Calculated properties

Sr15Ti16SnO48 [Fmm2] | HSE06 | cell volume per atom: 11.9 Å3/atom
GeV2O6 [C2/m] | r2SCAN+U | net magnetic moment μ: 0.00 μB per atom
(113)-oriented Al2Mn2Si surface [P4/nmm, no. 129] | r2SCAN | workfunction: 4.61 eV
ZnY2Se4 [Fd-3m, no. 227] | r2SCAN+rVV10 | shear modulus μ: 26 GPa | Young's modulus: 68 GPa
Sc4Bi2O [I4/mmm] | r2SCAN+rVV10 (remark: with spin-orbit coupling) | energy above the lowest-energy combination of other phases: 103 meV/atom
ThRb3SbO6 [R-3c, no. 167] | HSE06 | computed minimum direct energy gap: 3.66 eV
TaN [Pm-3m] | r2SCAN | computed VBM–CBM gap: 0.00 eV [experiment: TaN (ε, hexagonal B35): band gap = 0 eV (a metal, no gap)]
BiSr2BaI3 [P3121, no. 152] | an optimally tuned hybrid with spin-orbit coupling | computed VBM–CBM gap: 1.77 eV
BeMgSi2C3 [P63/mmc, no. 194] | r2SCAN | cell volume per atom: 9.7 Å3/atom
Cu3RhH [P63mc, no. 186] | r2SCAN | net magnetic moment μ: 0.00 μB per atom
Zn3Hg3Se4S2 [Fdd2, no. 43] | DD-r2SCANH with spin-orbit coupling | computed VBM–CBM gap: 1.23 eV
Sc5HfSe8 [Immm] | r2SCAN | shear modulus μ: 45 GPa | Young's modulus: 111 GPa
SrAl2S4 [Fddd] | an estimate of Ce³⁺'s light (r2SCAN+U ΔSCF and a learned potential's force constants, scaled to measurement) | predicted energy of the 5d–4f luminescence of Ce³⁺: 3.01 eV
Zn8FeGa3O9N3 [P1], (010) surface | RPBE | Ead of H using RPBE: -0.34 eV | RPBE adsorption energy of OH: -0.04 eV | RPBE ΔΔE_ads (H − OH): -0.30 eV
TiTl2O3 [P-1, no. 2] | HSEsol | computed VBM–CBM gap: 2.24 eV
TlBaCaY(C2O4)4·8H2O [I-4, no. 82] | r2SCAN+rVV10 | energy gain upon hole self-trapping: 1.16 eV | position of the hole polaron level relative to the valence band edge: 2.74 eV
SnAl2BeAs4 [Pmn21, no. 31] | r2SCAN+rVV10 | crystal density: 4.47 g/cm^3 | energy above the lowest-energy combination of other phases: 13 meV/atom | energy of cohesion: 3.80 eV/atom
TaMgLi3O5 [P-1, no. 2], ion: O, by: vacancy, directions: 1 | a learned potential (on structures that it relaxed and DFT didn't) | MLIP migration energy for vacancy-mediated O diffusion along the most favorable pathway: 2.28 eV
Al8Sc3Lu [R3m, no. 160] | r2SCAN | rms Fermi velocity: 4.48 10⁵ m/s | Drude plasma frequency for E ∥ a: 4.04 eV | ωp,b: 4.04 eV | plasma energy along the c direction: 3.93 eV
La2Sr2O5 [R-3m, no. 166] | r2SCAN+rVV10 | net magnetic moment μ: 0.00 μB per atom
GaAsO4 [I-4, no. 82] | HSE06 | computed VBM–CBM gap: 5.72 eV
(112)-oriented OsMoWB surface [Cmc21, no. 36] | r2SCAN | E_surf: 3.08 J m⁻²
Hf6Ge7Se7 [P4/nmm, no. 129] | r2SCAN+rVV10 | cell volume per atom: 19.0 Å3/atom
(110)-oriented Au2Pt11Ba23O36 surface [Pm, no. 6] | r2SCAN | E_surf: 0.71 J m⁻²
HfTmN2 [I41/amd, no. 141], V_N^0, μ_N at the N-rich limit | r2SCAN | energy of formation: 4.42 eV
V2PbO7 [R-3c, no. 167] | r2SCAN+U | cell volume per atom: 17.6 Å3/atom
Ta5Ru4O18 [P42/mnm, no. 136] | r2SCAN (remark: the magnetic order is undecided) | maximum on-site magnetic moment: 0.50 μB | μ0M: 0.12 T | magnitude of the spin polarization at the Fermi level: 100 %
CsYHf2Zr2N6 [P-3m1] | PBEsol | crystal density: 8.55 g/cm^3 | energy above the lowest-energy combination of other phases: 45 meV/atom | total density of states (TDOS) at EF: 0.20 per eV per atom
Nb2Hg2O7 [Fd-3m, no. 227] | r2SCAN | crystal density: 8.06 g/cm^3 | energy above the lowest-energy combination of other phases: -11 meV/atom | energy of cohesion: 5.06 eV/atom
Ga3Ru3Ti [Cmcm, no. 63] | r2SCAN | computed VBM–CBM gap: 0.00 eV
TaTi2NaN4 [P63/mmc, no. 194] | r2SCAN | E_form: -1.50 eV/atom
Ti5NaO4 [P-3m1, no. 164] | r2SCAN+rVV10 | E_form: -2.31 eV/atom